Crystal & Symmetry & System & Method & ⟨me*⟩ (G₀W₀) [mₑ] \\
\hline
ZnAl2GeN4 & Pmn21, No. 31 & - & G0W0 from r2SCAN, with spin-orbit coupling where it matters, averaged at 300 K, over all directions & 0.265 \\
brownmillerite Ba2In2O5 & - & - & G0W0 from r2SCAN, with spin-orbit coupling where it matters, averaged at 300 K, over all directions & 0.27 \\
Ga4SnSb2Se & I-4, No. 82 & start: r²SCAN, carriers: electrons & G0W0 from r2SCAN, with spin-orbit coupling where it matters, averaged at 300 K, over all directions & 0.0475 \\
ilmenite-type ZnTiO3 & R-3, No. 148 & - & G0W0 from r2SCAN, with spin-orbit coupling where it matters, averaged at 300 K, over all directions & 3.54 \\
Zn2GeSiP4 & I-4, No. 82 & - & G0W0 from r2SCAN, with spin-orbit coupling where it matters, averaged at 300 K, over all directions & 0.697 \\
TlLaTiO4 & P4/nmm, No. 129 & - & G0W0 from r2SCAN, with spin-orbit coupling where it matters, averaged at 300 K, over all directions & 0.567 \\
cubic pyrochlore Bi2Ti2O7 & - & - & G0W0 from r2SCAN, with spin-orbit coupling where it matters, averaged at 300 K, over all directions & 0.694 \\
Ag2ZnSiO4 & Pc, No. 7 & - & G0W0 from r2SCAN, with spin-orbit coupling where it matters, averaged at 300 K, over all directions & 0.349 \\
ferroelectric LiTaO3 & R3c & - & G0W0 from r2SCAN, with spin-orbit coupling where it matters, averaged at 300 K, over all directions & 1.53 \\
ordered InSe0.75S0.25 & R3m, No. 160 & start: r²SCAN, carriers: electrons & G0W0 from r2SCAN, with spin-orbit coupling where it matters, averaged at 300 K, over all directions & 0.152 \\
tetragonal PbTiO3 & - & - & G0W0 from r2SCAN, with spin-orbit coupling where it matters, averaged at 300 K, over all directions & 1.09 \\
CdZnGe2P4 & I-4, No. 82 & - & G0W0 from r2SCAN, with spin-orbit coupling where it matters, averaged at 300 K, over all directions & 0.258 \\
CsTeSe3 & P21/c & - & G0W0 from r2SCAN, with spin-orbit coupling where it matters, averaged at 300 K, over all directions & 0.547 \\
Ag2HgSnTe2S2 & C2, No. 5 & start: r²SCAN, carriers: electrons & G0W0 from r2SCAN, with spin-orbit coupling where it matters, averaged at 300 K, over all directions & 0.098 \\
AgIn2AsS2 & Cc, No. 9 & start: r²SCAN, carriers: electrons & G0W0 from r2SCAN, with spin-orbit coupling where it matters, averaged at 300 K, over all directions & 0.111 \\
Li2ZnSiTe4 & I-42m, No. 121 & - & G0W0 from r2SCAN, with spin-orbit coupling where it matters, averaged at 300 K, over all directions & 0.298 \\